When the (30-32)[1-210] symmetric tilt grain boundary in AlB2-type TiB2 is calculated with LAK + Landauer transport (remark: the same calculation in r2SCAN missed its lab check on pure metals' clean boundaries), the AR is 2.76 fΩ m², the mean reflection coefficient for electrons is 49.2 % and the Landauer conductance per unit cross-sectional area is 0.1781 ×10¹⁵ S/m².

We ran PBEsol + Landauer transport on the hcp Ru(0001) / fluorite PtAl2(110) junction (bottom-to-top order, commensurate at 15:4 surface unit cells, ≤1.5% strain, close-packed directions aligned) (remark: the same calculation in r2SCAN missed its lab check on sharp joins of pure metals; an idealized interface; a lower structure may exist) and found that its AR is 1.58 fΩ m², its average electron reflection coefficient, incident from the bottom Ru is 75.2 %, its mean R for electrons entering the interface from the upper PtAl2 is 55.1 % and its Landauer conductance per unit cross-sectional area is 0.4114 ×10¹⁵ S/m².

We ran r²SCAN + Landauer transport on the (111) twin boundary in C54 TiSi2 (with a the shortest axis and c the longest) (remark: this method missed its lab check on pure metals' clean boundaries) and found that its AR is 1.63 fΩ m², its mean reflection coefficient for electrons is 51.0 % and its Landauer conductance per unit cross-sectional area is 0.3136 ×10¹⁵ S/m².

When the (11-21)[1-100] symmetric tilt grain boundary in hcp Hf is calculated with PBEsol + SOC + Landauer transport (remark: the same calculation in r2SCAN missed its lab check), the AR is 1.53 fΩ m², the mean reflection coefficient for electrons is 44.0 % and the Landauer conductance per unit cross-sectional area is 0.2872 ×10¹⁵ S/m².

We ran PBEsol + Landauer transport on the fcc Cu(111) / 3 atomic planes of Ta-terminated rock-salt TaN(111) / hcp Ru(0001) junction (bottom layer first, near-coincidence cell with 13, 9 and 12 surface unit cells, strain no more than 1.4%, twist angles between neighbouring crystals' close-packed directions θ_1 = 14°, θ_2 = 30°) (remark: the same calculation in r2SCAN missed its lab check on sharp joins of pure metals; an idealized interface) and found that its AR is 1.22 fΩ m², its average electron reflection coefficient, incident from the bottom Cu is 54.0 %, its average probability that an electron coming from the upper Ru is reflected is 70.3 % and its Landauer conductance per unit cross-sectional area is 0.5102 ×10¹⁵ S/m².

When the Si-terminated fluorite NiSi2(111) / 4 atomic planes of bcc Ta(110) / Si-terminated fluorite NiSi2(111) junction (listed from the bottom up, matched at 5:8:5 surface cells, strained by up to 1.2%, each crystal's close-packed rows turned from the last one's by 25° then 25°, the two leads aligned) is calculated with r²SCAN + Landauer transport (remark: this method missed its lab check on sharp joins of pure metals; an idealized interface), the AR is 3.92 fΩ m², the mean reflection coefficient for electrons is 69.4 % and the Landauer conductance per unit cross-sectional area is 0.1770 ×10¹⁵ S/m².

We ran PBEsol + Landauer transport on the Σ9 (111)/(-1-15)[1-10] asymmetric tilt grain boundary in rock-salt TiC (remark: the same calculation in r2SCAN missed its lab check on pure metals' clean boundaries) and found that its AR is 19.7 fΩ m², its average reflection probability R for electrons incident from the (111) grain is 86.7 %, its average reflection probability R for electrons incident from the (-1-15) grain is 86.0 % and its Landauer conductance per unit cross-sectional area is 0.04375 ×10¹⁵ S/m².

When the MnP-type NiSi(010) / C11b MoSi2(110) junction (listed from the bottom up, matched at 5:8 surface cells, strained by up to 2.4%, each crystal's close-packed rows turned from the last one's by 2°) is calculated with r²SCAN + Landauer transport (remark: this method missed its lab check on sharp joins of pure metals; an idealized interface; sensitive to the cell, as the crystal has few channels; a lower structure may exist), the AR is 14.3 fΩ m², the mean electron reflectivity (incidence from the lower NiSi) is 90.9 %, the mean R for electrons entering the interface from the upper MoSi2 is 54.8 % and the Landauer conductance per unit cross-sectional area is 0.05090 ×10¹⁵ S/m².

When 7 N atoms per nm² between two MnP-type NiSi(010) crystals (bottom layer named first, in-plane close-packed directions parallel) is calculated with PBEsol + Landauer transport (remark: the same calculation in r2SCAN missed its lab check on sharp joins of pure metals; an idealized interface), the AR is 2.24 fΩ m², the mean reflection coefficient for electrons is 56.0 % and the Landauer conductance per unit cross-sectional area is 0.2504 ×10¹⁵ S/m².

When the (33-61) TB in MoP (WC structure) is calculated with LAK + Landauer transport (remark: the same calculation in r2SCAN missed its lab check on pure metals' clean boundaries), the AR is 2.77 fΩ m², the mean reflection coefficient for electrons is 62.0 % and the Landauer conductance per unit cross-sectional area is 0.2240 ×10¹⁵ S/m².

We ran PBEsol + Landauer transport on the Σ3 (7 7 -11)/(-5 -5 13)[1-10] asymmetric tilt grain boundary in fcc Rh (remark: the same calculation in r2SCAN missed its lab check) and found that its AR is 0.438 fΩ m², its average reflection probability R for electrons incident from the (7 7 -11) grain is 49.1 %, its average reflection probability R for electrons incident from the (-5 -5 13) grain is 51.0 % and its Landauer conductance per unit cross-sectional area is 1.144 ×10¹⁵ S/m².

When hcp ruthenium(0001) / CsCl-structured OsSi(110) (bottom-to-top order, commensurate at 15:8 surface unit cells, ≤1.2% strain, close-packed directions aligned) is calculated with PBEsol + Landauer transport (remark: the same calculation in r2SCAN missed its lab check on sharp joins of pure metals; an idealized interface), the AR is 3.73 fΩ m², the average electron reflection coefficient, incident from the bottom Ru is 88.1 %, the mean R for electrons entering the interface from the upper OsSi is 59.3 % and the Landauer conductance per unit cross-sectional area is 0.1976 ×10¹⁵ S/m².

When the fcc Cu(111) / fcc Ir(111) interface (bottom-up sequence, lattice matching 16:13 (surface cells), largest strain 1.6%, in-plane rotation of close-packed rows 14° per successive crystal) is calculated with PBEsol + SOC + Landauer transport (remark: the same calculation in r2SCAN missed its lab check; an idealized interface), the AR is 0.571 fΩ m², the average electron reflection coefficient, incident from the bottom Cu is 31.2 %, the average probability that an electron coming from the upper Ir is reflected is 56.4 % and the Landauer conductance per unit cross-sectional area is 0.7675 ×10¹⁵ S/m².

When the (41-52) twin boundary in hcp Ru is calculated with LAK + Landauer transport (remark: the same calculation in r2SCAN missed its lab check), the AR is 0.714 fΩ m², the mean reflection coefficient for electrons is 52.0 % and the Landauer conductance per unit cross-sectional area is 0.7273 ×10¹⁵ S/m².

When the N-terminated rock-salt TaN(111) / Al-terminated θ-CuAl2(110) junction (listed from the bottom up, matched at 7:3 surface cells, strained by up to 1.6%, each crystal's close-packed rows turned from the last one's by 17°) is calculated with PBEsol + SOC + Landauer transport (remark: the same calculation in r2SCAN missed its lab check on sharp joins of pure metals; an idealized interface; may not be converged), the AR is 4.80 fΩ m², the mean electron reflectivity (incidence from the lower TaN) is 88.7 %, the mean R for electrons entering the interface from the upper CuAl2 is 80.6 % and the Landauer conductance per unit cross-sectional area is 0.1764 ×10¹⁵ S/m².

We ran LAK + Landauer transport on the asymmetrical tilt grain boundary Σ3 (33-1)/(1 1 13), rotation axis [1-10], in fcc Ir (remark: the same calculation in r2SCAN missed its lab check) and found that its AR is 0.417 fΩ m², its average reflection probability R for electrons incident from the (33-1) grain is 44.6 %, its average reflection probability R for electrons incident from the (1 1 13) grain is 45.6 % and its Landauer conductance per unit cross-sectional area is 1.082 ×10¹⁵ S/m².

We ran LDA + Landauer transport on the Σ5 (310)[001] symmetric tilt grain boundary in bcc V (remark: the same calculation in r2SCAN missed its lab check; its magnetic state is unsure; may not be converged) and found that its AR is 0.509 fΩ m², its mean reflection coefficient for electrons is 53.2 % and its Landauer conductance per unit cross-sectional area is 1.046 ×10¹⁵ S/m².

When the Σ5 (430)/(100)[001] asymmetric tilt grain boundary in fcc Cu is calculated with r²SCAN + Landauer transport (remark: this method missed its lab check), the AR is 0.213 fΩ m², the average reflection probability R for electrons incident from the (430) grain is 21.7 %, the average reflection probability R for electrons incident from the (100) grain is 17.3 % and the Landauer conductance per unit cross-sectional area is 0.9148 ×10¹⁵ S/m².

When the Σ9 (221)[1-10] symmetric tilt grain boundary in bcc Nb is calculated with r²SCAN + Landauer transport (remark: this method missed its lab check; may not be converged), the AR is 0.539 fΩ m², the mean reflection coefficient for electrons is 50.2 % and the Landauer conductance per unit cross-sectional area is 0.9314 ×10¹⁵ S/m².

When the Σ31 (7-32)[11-2] symmetric tilt grain boundary in CsCl-type IrAl is calculated with PBEsol + SOC + Landauer transport (remark: the same calculation in r2SCAN missed its lab check on pure metals' clean boundaries), the AR is 7.94 fΩ m², the mean reflection coefficient for electrons is 71.1 % and the Landauer conductance per unit cross-sectional area is 0.08958 ×10¹⁵ S/m².

We ran LAK + Landauer transport on the bcc W/fcc Al heterointerface with W(110) ∥ Al(111) as the contact planes (bottom-up sequence, lattice matching 14:15 (surface cells), largest strain 1.6%, in-plane rotation of close-packed rows 11° per successive crystal) (remark: the same calculation in r2SCAN missed its lab check; an idealized interface) and found that its AR is 2.53 fΩ m², its average electron reflection coefficient, incident from the bottom W is 59.3 %, its average probability that an electron coming from the upper Al is reflected is 80.3 % and its Landauer conductance per unit cross-sectional area is 0.2762 ×10¹⁵ S/m².

We ran LAK + Landauer transport on the bcc Mo(110) / D022 Al3Hf(112) junction (bottom-to-top order, commensurate at 12:3 surface unit cells, ≤0.8% strain, close-packed directions aligned) (remark: the same calculation in r2SCAN missed its lab check on sharp joins of pure metals; an idealized interface) and found that its AR is 1.88 fΩ m², its average electron reflection coefficient, incident from the bottom Mo is 72.7 %, its mean R for electrons entering the interface from the upper Al3Hf is 39.2 % and its Landauer conductance per unit cross-sectional area is 0.2982 ×10¹⁵ S/m².

When the asymmetrical tilt grain boundary Σ3 (441)/(225), rotation axis [1-10], in fcc Ag is calculated with r²SCAN + Landauer transport (remark: this method missed its lab check), the AR is 0.0876 fΩ m², the average reflection probability R for electrons incident from the (441) grain is 8.76 %, the average reflection probability R for electrons incident from the (225) grain is 5.64 % and the Landauer conductance per unit cross-sectional area is 0.8213 ×10¹⁵ S/m².

When the Al-terminated θ-CuAl2(110) / CsCl-type IrAl(110) junction (listed from the bottom up, matched at 5:8 surface cells, strained by up to 0.1%, each crystal's close-packed rows turned from the last one's by 22°) is calculated with LAK + Landauer transport (remark: the same calculation in r2SCAN missed its lab check on sharp joins of pure metals; an idealized interface; may not be converged; a lower structure may exist), the AR is 6.58 fΩ m², the mean electron reflectivity (incidence from the lower CuAl2) is 87.3 %, the mean R for electrons entering the interface from the upper IrAl is 60.0 % and the Landauer conductance per unit cross-sectional area is 0.1119 ×10¹⁵ S/m².

We ran r²SCAN + Landauer transport on the (22-43)[1-100] symmetric tilt grain boundary in hcp Os (remark: this method missed its lab check) and found that its AR is 0.835 fΩ m², its mean reflection coefficient for electrons is 52.6 % and its Landauer conductance per unit cross-sectional area is 0.6291 ×10¹⁵ S/m².

We ran PBEsol + SOC + Landauer transport on the (10-11)[1-210] symmetric tilt grain boundary in hcp Re (remark: the same calculation in r2SCAN missed its lab check) and found that its AR is 0.776 fΩ m², its mean reflection coefficient for electrons is 43.1 % and its Landauer conductance per unit cross-sectional area is 0.5547 ×10¹⁵ S/m².

We ran LAK + Landauer transport on the Σ33 (554)[1-10] symmetric tilt grain boundary in bcc W (remark: the same calculation in r2SCAN missed its lab check) and found that its AR is 1.98 fΩ m², its mean reflection coefficient for electrons is 59.3 % and its Landauer conductance per unit cross-sectional area is 0.2997 ×10¹⁵ S/m².

When the fcc-Ir(111)/bcc-Ta(110) (2 ML)/fcc-Ir(111) junction (layers given from bottom to top, coincidence supercell of 6:5:6 surface cells, strain ≤ 0.9%, close-packed directions rotated by 19° then 19° from one crystal to the next, leads in twin orientation) is calculated with r²SCAN + Landauer transport (remark: this method missed its lab check on sharp joins of pure metals; an idealized interface), the AR is 1.39 fΩ m², the mean reflection coefficient for electrons is 72.5 % and the Landauer conductance per unit cross-sectional area is 0.5216 ×10¹⁵ S/m².

We ran LAK + Landauer transport on the Ru-rich planar antiphase boundary with habit plane (2 1 0) and shift vector 1/2[1 -1 1] in RuAl with the CsCl structure (remark: the same calculation in r2SCAN missed its lab check on pure metals' clean boundaries) and found that its AR is 2.04 fΩ m², its mean reflection coefficient for electrons is 73.1 % and its Landauer conductance per unit cross-sectional area is 0.3582 ×10¹⁵ S/m².

When the (20-25) twin boundary in WC-type TaN is calculated with r²SCAN + Landauer transport (remark: this method missed its lab check on pure metals' clean boundaries; sensitive to the cell, as the crystal has few channels), the AR is 87.0 fΩ m², the mean reflection coefficient for electrons is 69.1 % and the Landauer conductance per unit cross-sectional area is 0.007941 ×10¹⁵ S/m².

When the Ni-rich antiphase boundary on (1 1 1) with displacement vector 1/2[1 0 0] in fluorite NiSi2 is calculated with PBEsol + Landauer transport (remark: the same calculation in r2SCAN missed its lab check on pure metals' clean boundaries), the AR is 0.453 fΩ m², the mean reflection coefficient for electrons is 21.8 % and the Landauer conductance per unit cross-sectional area is 0.4806 ×10¹⁵ S/m².

When the Al-terminated θ-CuAl2(110) / about 5 Å of melt-quenched TiN / Al-terminated θ-CuAl2(110) junction (the lowest in energy of 3 small samples, listed from the bottom up, close-packed rows parallel) is calculated with r²SCAN + Landauer transport (remark: this method missed its lab check on sharp joins of pure metals; a learned potential made the glass; the film has reacted with the leads; may not be converged), the AR is 3.75 fΩ m², the mean reflection coefficient for electrons is 76.9 % and the Landauer conductance per unit cross-sectional area is 0.2050 ×10¹⁵ S/m².